Simulation summary

| Compound | Space group | Case | Theory | Remark | Result | lab value |
|---|---|---|---|---|---|---|
| GdTiO3 | Pnma | - | HSE06 hybrid DFT | - | ΔHf -3.37 eV per atom | - |
| Mn5Os3 | Cmmm, #65 | - | r2SCAN meta-GGA | - | bulk elastic modulus 186 GPa | - |
| Li5Sr2Pd5 | Pmmm, #47 | Be_i | r2SCAN meta-GGA | - | total magnetic moment of the cell with one extra Be atom relative to the pristine cell 0.00 μB | - |
| PuFeAl4 | Pmma, #51 | - | r2SCAN meta-GGA | - | volume per atom 17.1 Å^3/atom | - |
| BiIn8Ga16Al7O48 | C2, #5 | - | r2SCANh | - | ΔHf -2.23 eV per atom | - |
| BaSr3Ti4O12 | P4/mmm | - | r2SCAN meta-GGA | - | magnetic moment per atom 0.00 Bohr magnetons per atom | - |
| AlSb | - | - | a search for surface states (r2SCAN+rVV10) | - | calculated extent of unoccupied surface states into the band gap 0.55 eV; calculated energy by which filled surface states extend into the bandgap 0.00 eV; calculated total extent of surface states into the band gap 0.55 eV | - |
| ordered AgInSe1.5S0.5 | C2, #5 | H_i | a hydrogen-like model (on r2SCAN+rVV10's band mass) | a hydrogen-like estimate | EC − ED (HSE06) 0.01 eV; HSE06 depth of the defect's deepest level from the nearer band edge 0.01 eV | - |
| VMo2C2 | R-3m, #166 | H_i | r2SCAN meta-GGA | - | binding energy of an extra hydrogen atom to the host lattice -0.09 eV; ΔV on adding one H atom 1.4 Å³; total magnetic moment of the cell with one extra H atom relative to the pristine cell 0.00 μB | - |
| ordered Ba0.5Sr0.5O2 | C2/m, #12 | - | HSE06 hybrid DFT | - | calculated lowest direct bandgap 4.71 eV | - |
| Li3YS3 | R-3 | - | r2SCAN+rVV10 | - | magnetic moment per atom 0.00 Bohr magnetons per atom | - |
| Nb4W3 | R-3m, #166 | - | r2SCAN meta-GGA | - | ΔHf -0.04 eV per atom | - |
| Bi16FeGe16Te47 | P1, #1 | - | HSE06 hybrid DFT | - | calculated band gap 0.72 eV | - |
| Ba3MgNb2O9 | P-3m1 | - | r2SCAN meta-GGA | - | ΔHf -3.23 eV per atom | - |
| Ca2GaGeN | P21/m, #11 | - | r2SCAN meta-GGA | - | calculated band gap 0.00 eV | - |
| W11Ru4 | P42/mnm, #136 | - | r2SCAN meta-GGA | - | volume per atom 15.4 Å^3/atom | - |
| InGaAsP | R3m | - | r2SCAN+rVV10 | - | decomposition energy ΔEd (compound minus competing phases) 43 meV atom⁻¹; E_coh per atom 3.47 eV per atom | - |
| BaZr(AsO4)2 | C2/m | (101) surface | r2SCAN+rVV10 | - | γ_surf 0.73 J m-2 | - |
| Zr27PTe26 | P-6m2, #187 | - | r2SCAN meta-GGA | - | volume per atom 24.1 Å^3/atom | - |
| RbSbClF3 | Pbca, #61 | - | r2SCAN meta-GGA | - | calculated band gap 5.04 eV | - |
| jacobsite (MnFe2O4) | - | - | r2SCAN+U+rVV10 | - | ΔHf -1.83 eV per atom | formation enthalpy -1229 kJ/mol (298 K) |
| CuPdAsSe2 | P21/c, #14 | neutral V_Se | r2SCAN meta-GGA | - | net magnetic moment of the vacancy supercell relative to the pristine supercell 0.00 μB | - |
| YUPd6 | P4/mmm, #123 | - | r2SCAN meta-GGA | the magnetic order is undecided | magnetic moment per atom 0.25 Bohr magnetons per atom | - |
| HfZr9In2 | Amm2 | - | r2SCAN meta-GGA | - | ΔHf -0.13 eV per atom | - |